Computed values

SrY2PdO6 in P21/c / r²SCAN / formation energy per atom -2.65 eV/atom
C2OTi4 in C2/m, No. 12 / r²SCAN / V/N 11.3 Å³ per atom
IrO6PdSr2 in C2/m, No. 12, Ir-193 Moessbauer spectrometry / r²SCAN / δ(Ir) relative to metallic Ir 0.68 mm/s
(VO)2(SeO3)2·5H2O in C2/c, No. 15 / r²SCAN+U+rVV10 / effective mass of electrons 21.00 mₑ
CuSi3SrY in Fmmm, No. 69 / r²SCAN / elastic stiffness constant C11 198 GPa / elastic stiffness constant C12 37.4 GPa / elastic stiffness constant C13 49.0 GPa / elastic stiffness constant C22 125 GPa / elastic stiffness constant C23 39.5 GPa / elastic stiffness constant C33 197 GPa
P3SiTe4Y8 in R-3m, No. 166 / r²SCAN+rVV10 / PDOS(EF) of yttrium 4d orbitals per eV per atom of Y 0.56 / PDOS(EF) of silicon 3p orbitals per eV per atom of Si 0.10 / PDOS(EF) of phosphorus 3p orbitals per eV per atom of P 0.058 / PDOS(EF) of tellurium 5s orbitals per eV per atom of Te 0.003 / PDOS(EF) of tellurium 5p orbitals per eV per atom of Te 0.080
F13Tl5Zr2 in C2/m, No. 12 / r²SCAN / average Bader volume of Tl 30.3 Å^3 / average Bader volume of Zr 9.8 Å^3 / average Bader volume of F 15.3 Å^3
Al4GaNi in I4_1/amd, No. 141 / r²SCAN / density of states at the Fermi level 0.23 per eV per atom
Ba3BiSn2O9 in P-3m1 / r²SCAN / plasma frequency 2.21 eV / rms band velocity at the Fermi level 5.88 ×10⁵ m/s / ρ0 × λ 59.3 ×10⁻¹⁶ Ω m² / ωp,min 1.25 eV / maximum plasma frequency 2.56 eV / ρλ product along the best axis 44.1 ×10⁻¹⁶ Ω m²
B3ScTa in Cmcm, No. 63 / r²SCAN / reflectivity at 450 nm 46 % / reflectivity at 550 nm 44 % / reflectivity at 633 nm 44 % / reflectivity at 650 nm 43 %
Pt2TeSe in R3m / r²SCAN+rVV10 / average Bader charge of Pt -0.21 e / average Bader charge of Te 0.46 e / average Bader charge of Se -0.04 e
SrPd2SiAs in I4mm / r²SCAN / plasma frequency 4.59 eV / rms band velocity at the Fermi level 6.11 ×10⁵ m/s / ρ0 × λ 14.5 ×10⁻¹⁶ Ω m² / ωp,min 3.98 eV / maximum plasma frequency 5.60 eV / ρλ product along the best axis 10.4 ×10⁻¹⁶ Ω m²
BrCl2ITi2 in Pmn2_1, No. 31 / r²SCAN+U+rVV10 / effective mass of electrons in the layer plane 5.1 mₑ / DOS effective mass md* of the conduction band 6.7 mₑ / effective conduction band density of states (300 K) 4.4e+20 per cm³ / E(next same-spin CB) − E(lowest CB) 0.00 eV / effective hole mass 11 mₑ / in-plane hole mass 7.4 mₑ
AlCa2Zn in P4/mmm, No. 123 / r²SCAN / reflectivity at 450 nm 59 % / reflectivity at 550 nm 57 % / reflectivity at 633 nm 44 % / reflectivity at 650 nm 45 %
K3Pu2O5F2 in P-1 / r²SCAN+U / energy above the hull (EAH) 87 meV per atom / mass density 5.82 g/cm^3
CaMg2AgIn4 in R-3m / r²SCAN / magnitude of the Mg quadrupole coupling constant 4.57 MHz / maximum magnesium nuclear quadrupole resonance (NQR) frequency 1.37 MHz
Al2Gd6GeS14 in P3, No. 143 / r²SCAN / V/N 21.6 Å³ per atom
C11H6ClO3P in P-1 / r²SCAN+rVV10 / energy above the hull (EAH) 249 meV per atom / energy of cohesion 5.41 eV/atom / mass density 1.74 g/cm^3
CsNbO6Os in Imma, No. 74 / r²SCAN / mean-field critical temperature 221 K / paramagnetic Curie–Weiss temperature 221 K / magnon bandwidth 128 meV
Al4BaCaO8 in Imm2, No. 44 / r²SCAN / shear modulus of elasticity 55.1 GPa / modulus of elasticity in tension 139 GPa / Poisson's ratio 0.26 / mass density 3.73 g/cm^3 / bulk modulus (K) 94.7 GPa / universal elastic anisotropy index 0.14
CPbTh2 in R-3m, No. 166 / r²SCAN / PDOS(EF) of thorium 6d orbitals per eV per atom of Th 0.48 / PDOS(EF) of thorium 5f orbitals per eV per atom of Th 0.23 / PDOS(EF) of lead 6s orbitals per eV per atom of Pb 0.013 / PDOS(EF) of lead 6p orbitals per eV per atom of Pb 0.40 / PDOS(EF) of carbon 2p orbitals per eV per atom of C 0.066
Ni8Zn in I4/mmm, No. 139 / r²SCAN / Ni 3d PDOS per atom integrated over occupied states 8.8 / occupied Ni 3d band center relative to the Fermi level -2.15 eV / Zn 3d PDOS per atom integrated over occupied states 10 / occupied Zn 3d band center relative to the Fermi level -7.40 eV
I6K2Rb3Tl in C2/m, No. 12 / r²SCAN+rVV10 / average Bader volume of Rb 30.4 Å^3 / average Bader volume of K 23.2 Å^3 / average Bader volume of Tl 34.8 Å^3 / average Bader volume of I 61.7 Å^3
Sc8SnS4 in I4/m / r²SCAN / imaginary part of the interband dielectric function at 0.5 eV 60 / imaginary part of the interband dielectric function at 0.75 eV 54 / imaginary part of the interband dielectric function at 1 eV 35 / imaginary part of the interband dielectric function at 1.25 eV 22 / imaginary part of the interband dielectric function at 1.5 eV 15 / imaginary part of the interband dielectric function at 2 eV 12